α-BeO, beryllium vacancy, in its lowest form at each charge; HSEsol (remark: not checked against measurements); lowest principal value of the defect elastic dipole, q = -2, Fermi energy at the valence-band maximum (expansion positive): -2.4 eV; elastic dipole tensor, middle principal component, q = -2, E$_F$ at VBM, positive if the defect expands the lattice: 12.2 eV; largest principal value of the elastic dipole tensor in charge state -2 with the Fermi level at the VBM (positive for lattice expansion): 12.2 eV
one Ga adatom on free-standing monolayer 1H-MoS$_2$ with one Mo replaced by Nb, where it lands; r2SCAN+rVV10 (remark: this method missed its lab check); distance from the sheet's mid-plane: 3.40 angstrom
cyclo[C(CH$_2$CH$_3$)(SiCl$_2$)CHCHCHCH]* → EtCp* + SiCl$_2$* on Si-terminated CoSi$_2$(111); optB88-vdW//rev-vdW-DF2 (remark: the same calculation in rev-vdW-DF2 missed its lab check); transition-state energy relative to the adsorbed reactant: 0.67 eV
amorphous Si3N4 with 4.3 NH2 and 4.3 NH per nm², reaction N-H* + Ru(EtCp)2 → N-Ru(EtCp)* + EtCpH (Ru(EtCp)2 = bis(ethylcyclopentadienyl)ruthenium) at a full inhibitor layer of butanoic acid (bound by nPrCOOH + NH2* → C4H7O2* + NH3; 4.3 per nm²), less one molecule per cell,, 1.16 nm² cell, gas at 10 Pa; transition-state theory on HSE06-D3(BJ)//r2SCAN+rVV10 (remark: not checked against measurements; an unconfirmed saddle; its edge-sharing tetrahedra may be unusually reactive; one patch of a glass that a learned potential made; the separated products may be too high; the slab has a lower form; with estimated vibrations); log10 of the net rate per site in s⁻¹ at 150 °C, ignoring competing reactions: -42.8; log10 of the net rate per site in s⁻¹ at 250 °C, ignoring competing reactions: -34.9; log10 of the net rate per site in s⁻¹ at 350 °C, ignoring competing reactions: -29.5
amorphous In-Ga-Zn oxide (In:Ga:Zn = 1:3:2), Zn atom (bonded to 4 O; 3.98 Å from the defect) at an O vacancy holding one H (charge -1; as H on metal; the missing O was bonded to 1 In, 1 Ga and 1 Zn; nearest metals Zn at 1.5 Å, Ga at 1.6 Å, In at 2.4 Å, Ga at 3.1 Å and Zn at 3.3 Å); DFT-r2SCAN (remark: not checked against measurements; a learned potential made the glass; the structure isn't a minimum in HSE06; metals trap two of the electrons, and in HSE06 such forms are almost never as stable as charge +1; without the cell's charged background, about 0.2 eV higher per unit of positive charge; with the core hole its sign may differ); Zn 1s binding energy shift in the initial-state approximation, relative to the Zn mean in the pristine film: -0.15 eV; Zn 1s binding energy shift without final-state effects, relative to the same atom in the absence of the defect: 0.14 eV
gas-phase reaction [AlCl2(OMe)]2 → 2 AlCl2(OMe); PBE0-D3(BJ) (remark: not checked against measurements); ΔH_298K of dissociation: 287.6 kJ mol⁻¹; entropy of reaction, ΔS$_{rxn}$ (T = 298 K, P = 1 bar): 212 J/(mol K)
layered hexagonal Al$_{0.67}$Sc$_{0.33}$N doped with 2.08 cat% Lu, held flat, stress-free, one quasi-random Al31Sc16LuN48 cell; DFT (LDA) (remark: not checked against measurements); E − E$_{wz}$: 30.0 meV per formula unit
surface reaction Ir(CH$_2$CHCH$_2$)(CO)$_3$(ads) + O(ads) → Ir(CH$_2$CHCH$_2$)(CO)$_2$(ads) + CO$_2$(ads) on Ir(111); optB88-vdW//rev-vdW-DF2 (remark: this method puts whole depositions too far uphill; a bond is so stretched that an adsorbate may be little more than its pieces; a ligand is bound by another atom than usual); reaction energy with each species adsorbed separately: -0.06 eV
Li/V co-substituted wurtzite AlN with cation-site fractions of 4.17% Li and 4.17% V, stress-free, one quasi-random Al44Li2V2N48 cell, single domain; r2SCAN+rVV10 (remark: not checked against measurements); piezoelectric coefficient e$_{33}$: 1.62 C m⁻²; piezoelectric coefficient e$_{31}$: -0.57 C m⁻²; piezoelectric coefficient e$_{15}$: -0.27 C m⁻²; piezoelectric stress constant e$_{31}$,f of a clamped thin film: -1.08 C m⁻²
amorphous In-Ga-Zn oxide (In:Ga:Zn = 1:4:1), Ga atom (neighbours O at 1.83, 1.84, 1.88 and 1.92 Å; nearest metal Ga at 3.10 Å; 4.45 Å from the defect) at an O vacancy holding one H (charge 0; as H on metal; the missing O was bonded to 2 Ga and 1 Zn; nearest metals Ga at 1.8 Å, Ga at 2.0 Å, Zn at 2.1 Å, Ga at 2.9 Å and Ga at 3.6 Å); DFT-r2SCAN (remark: not checked against measurements; a learned potential made the glass; it may ionize in a larger cell; this method's Ga and In couplings were 30 to 70% too small in two measured radicals; the isotropic part lacks core polarization; this form is never the stable one in HSE06); isotropic hyperfine coupling a$_{iso}$ of gallium-69: 196 MHz; smallest-magnitude principal component of the ⁶⁹Ga HFC tensor: 192 MHz; principal value of A(⁶⁹Ga) with the second-largest magnitude: 192 MHz; principal ⁶⁹Ga hyperfine coupling constant of largest magnitude: 204 MHz
O atom elimination from RuO$_2$Cl$_2$ upon gas-phase electron capture to leave the RuOCl$_2$⁻ anion; CCSD(T)//ωB97X-D3(BJ) (remark: not checked against measurements; a large triples correction); thermochemical onset at 0 K: 0.94 eV
two-atom system of uncharged Na and Hg in free space, lowest electronic state found, relative to the separate atoms; scalar-relativistic CCSD(T) (remark: not checked against measurements); interaction energy at a separation of 0.5 Å: 1336.4 eV; interaction energy at a separation of 0.6 Å: 746.8 eV; interaction energy at a separation of 0.7 Å: 442.4 eV; interaction energy at a separation of 0.9 Å: 176.6 eV; interaction energy at a separation of 1 Å: 115.8 eV; interaction energy at a separation of 1.1 Å: 76.56 eV
an isolated pair of neutral Lu and Pt atoms, lowest electronic state found, spin-unrestricted; scalar-relativistic CCSD(T) (remark: unlike r2SCAN's); number of excess majority-spin electrons at a distance of 0.9 Å: 1
orthorhombic Hg$_2$Rb in Imma, #74, r2SCAN structure, axes a < b < c; DFT-HSE06; G/A (ballistic) across (001): 0.298 ×10¹⁵ S/m²; G/A (ballistic) across (100): 0.375 ×10¹⁵ S/m²; G/A (ballistic) across (010): 0.366 ×10¹⁵ S/m²; G/A (ballistic) across (110): 0.369 ×10¹⁵ S/m²; G/A (ballistic) across (101): 0.346 ×10¹⁵ S/m²; G/A (ballistic) across (011): 0.328 ×10¹⁵ S/m²
reaction AlCpI* → Al(Cp)* + I* on Al/Co-terminated CoAl(110); rev-vdW-DF2 (remark: this method puts whole depositions too far uphill); reaction energy with each species adsorbed separately: -0.31 eV
zircon-type HfSiO$_4$, fluorine at the oxygen position adjacent to a hydrogen interstitial defect, charge 0, C1 symmetry, local vibrational mode: the highest of 4, mainly a stretch of Si-H; PBEsol at r2SCAN's lattice; harmonic vibrational frequency (96-site supercell, single k-point): 2213 cm-1
freestanding (110)-oriented monoclinic ZrO$_2$ (P21/c) thin film with a thickness of 8 cation layers, with 1 HF taken up on each face per 39 Å² cell; LDA on r2SCAN+rVV10 geometries (remark: not checked against measurements; sensitive to the arrangement of H); magnitude of the vacuum-level step across the film: 0.00 eV
O2 adsorbed on 4H-SiC(0001), with one OH on each top Si atom, coverage 1.02 per nm², intact; RPBE-D3//r2SCAN+rVV10 (remark: not checked against measurements; an idealized termination); adsorption energy, negative when adsorption is favourable: -0.09 eV
amorphous oxide of In and Zn in the atomic ratio 1:1, O atom (bonded to 1 In and 2 Zn; 3.06 Å from the defect) at an O vacancy holding one H (charge -1; as H on metal; the missing O was bonded to 1 In and 3 Zn; nearest metals Zn at 1.8 Å, Zn at 2.1 Å, In at 2.2 Å, Zn at 2.4 Å and Zn at 3.3 Å); DFT-r2SCAN (remark: such values missed their lab check; a learned potential made the glass; it may ionize in a larger cell; metals trap two of the electrons, and in HSE06 such forms are almost never as stable as charge +1); oxygen-17 quadrupolar coupling C_Q: 4.76 MHz; η$_Q$: 0.70
a-SiO$_2$ with an OH site density of 4.1 sites/nm², reaction O-[C5H13O2Si]* + RuCp2 → O-Ru(C5H5)* + [C5H13O2Si]C5H5 (RuCp2 = bis(cyclopentadienyl)ruthenium) at a full inhibitor layer of trimethoxy(propyl)silane (bound by Si(nPr)(OMe)3 + H* → SiC5H13O2* + CH4O; 2.8 per nm²), 1.45 nm² cell, gas at 10 Pa; transition-state theory on r2SCAN+rVV10 (remark: not checked against measurements; from a constrained structure, not a true saddle; one patch of a glass that a learned potential made; the slab has a lower form; with estimated vibrations); Arrhenius activation energy of the reaction from the adsorbed state at 250 °C: 5.24 eV; log₁₀ of the Arrhenius prefactor for the surface reaction starting from the adsorbed state, in s⁻¹, at 250 °C: 11.6; log10 of the first-order rate constant for reaction of the adsorbed species, in s⁻¹, at 250 °C: -39.0; base-10 logarithm of the reactive sticking coefficient, 250 °C: -51.4
orthorhombic Zn$_2$Sr in Imma, #74, r2SCAN structure, axes a < c < b; r2SCAN+SOC; resistivity–mean free path product for transport along a, constant-λ approximation: 20.7 ×10⁻¹⁶ Ω m²; ρ₀λ product along b (constant mean free path approximation): 19.7 ×10⁻¹⁶ Ω m²; ρλ along the c axis at constant λ: 19.7 ×10⁻¹⁶ Ω m²; resistivity × mean free path (constant MFP, based on direction-averaged conductivity): 20.0 ×10⁻¹⁶ Ω m²
Zn/Nb co-substituted wurtzite GaN with cation-site fractions of 16.7% Zn and 8.33% Nb, stress-free, one quasi-random Ga36Zn8Nb4N48 cell; DFT (LDA) (remark: not checked against measurements); piezoelectrically stiffened longitudinal sound velocity along the c axis: 7.54 km/s
monoclinic HfO$_2$, nitrogen at the oxygen position adjacent to silicon at the hafnium position, charge 0, spin 1/2, on the O site with 4 Hf at a mean 2.20 Å, about C1 symmetry, nucleus: O with 1 Si at 1.65 Å and 2 Hf at 2.07 to 2.16 Å, 2.65 Å from the atom with the most spin; DD-PBE0 on HSE06 geometries (remark: this charge is never the stable one); ¹⁷O A$_{iso}$: -5.68 MHz; anisotropic part b of the ¹⁷O hyperfine interaction (A∥ = a$_{iso}$ + 2b): -3.32 MHz; eQV_zz/h at the ¹⁷O nucleus: -2.59 MHz; net spin within the atom's Voronoi cell: 0.018 electrons
gas-phase ion-pair formation e⁻ + Al(MeCp) → Al⁺ + MeCp⁻ + e⁻; PBE0-D3(BJ)//ωB97X-D3(BJ) (remark: not checked against measurements); thermochemical onset at 0 K: 8.41 eV
the reaction Mo((CH3)3CN)2Cl2* + BH2* → Mo((CH3)3CN)2Cl* + BH2Cl* on Mo(110); RPBE//rev-vdW-DF2 (remark: this method puts whole depositions too far uphill); reaction energy with each species adsorbed separately: 0.71 eV
Ru(acac)3 adsorbed on O-precovered Ru(0001) (5.0 O/nm²), 1.59 nm² cell, acac: acetylacetonate; RPBE//rev-vdW-DF2 (remark: the same calculation in rev-vdW-DF2 missed its lab check on clean surfaces); surface binding energy of the adsorbate, E$_b$ (negative if bound): 1.99 eV; adsorption energy difference from the bare surface (positive if weaker): 0.94 eV
the gas-phase ion-pair formation e⁻ + PH2I → PH2⁺ + I⁻ + e⁻; r2SCAN-D4//ωB97X-D3(BJ) (remark: not checked against measurements); thermochemical onset at 0 K: 9.24 eV
the gas-phase ion-pair formation e⁻ + Ru(CO)2(CNMe) → Ru(CO)(CNMe)⁻ + CO⁺ + e⁻, CNMe: methyl isocyanide; PBE0-D3(BJ)//ωB97X-D3(BJ) (remark: not checked against measurements); thermochemical onset at 0 K: 15.01 eV
gas-phase dissociative ionization e⁻ + V(OiPr)3 → V(OiPr)2⁺ + OiPr + 2 e⁻; B2GP-PLYP-D3(BJ)//ωB97X-D3(BJ) (remark: not checked against measurements); thermochemical onset at 0 K: 10.33 eV
dissociation of adsorbed SiHCl$_3$ into SiCl$_3$* and H* on Si-terminated Mo$_3$Si(110); RPBE//rev-vdW-DF2 (remark: not checked against measurements); reaction energy with each species adsorbed separately: -0.56 eV
MoNI$_2$* → MoI$_2$* + N* on the Mo/N-terminated β-Mo$_2$N(001) surface; harmonic transition-state theory on RPBE//rev-vdW-DF2 (remark: only an estimate, as no saddle converged); log₁₀ of the forward rate constant k$_f$ (s⁻¹) at 200 °C: -0.5; log₁₀ of the forward rate constant k$_f$ (s⁻¹) at 300 °C: 1.7; log₁₀ of the forward rate constant k$_f$ (s⁻¹) at 400 °C: 3.2
tetragonal (P42/nmc) ZrO2 with In on 3.12% of the cation sites and Ta on 3.12% of the cation sites, stress-free, one quasi-random Zr30InTaO64 cell; DFT-r2SCAN (remark: not checked against measurements); shortest lattice parameter of the pseudocubic cell: 5.091 angstrom; second-longest pseudocubic lattice parameter: 5.092 angstrom; length of the longest pseudocubic cell edge: 5.237 angstrom